{"formula": "orthorhombic Sn₂PbSi₅", "sg": "Cmm2, #35", "xc": "GGA-PBE", "atomic volume [Å³ per atom]": 26.2}
{"formula": "Ti5C2N3", "sg": "R-3m", "xc": "MACE-MPA-0 (machine-learned potential)", "lowest q = 0 optical phonon frequency ν_opt (minus sign if imaginary) [cm^-1]": 131.9}
{"formula": "orthorhombic ordered Sn₀.₂₅Si₀.₇₅O₂", "sg": "Fmm2, #42", "case": "under 3 GPa", "xc": "WC", "calculated VBM–CBM gap [eV]": 3.32}
{"formula": "tetragonal KScNb₂O₆", "sg": "P4/mmm, #123", "xc": "vdW-DF2", "remark": "doubtful: it includes the strain energy of another functional's geometry", "heat of formation [eV atom⁻¹]": -2.82}
{"formula": "orthorhombic TiCr₂Ge₆", "sg": "C222, #21", "case": "-1.5% (001) biaxial strain", "xc": "GGA-PBE", "remark": "doubtful", "density of states N(E) averaged over approximately EF ± 0.2 eV [states/eV per atom]": 0.343, "spin polarization around the Fermi energy [%]": -24.06}
{"formula": "CuCd4As3", "sg": "P-6m2", "case": "at 2 GPa", "xc": "GGA-PBEsol", "calculated VBM–CBM gap [eV]": 0.00}
{"formula": "TlInSeTe", "sg": "Ima2", "case": "-2% biaxial strain in the (010) plane", "xc": "GGA-PBEsol", "strain-induced change in total energy [meV per atom]": 4.851, "half-trace of the in-plane stress tensor (compression negative) [GPa]": -1.248}
{"formula": "cubic titanium dioxide", "sg": "Fd3̄m, #227", "case": "-1.5% (110) biaxial strain", "xc": "GGA-PBEsol", "remark": "doubtful", "lowest q = 0 optical phonon frequency ν_opt (minus sign if imaginary) [cm^-1]": -62.43}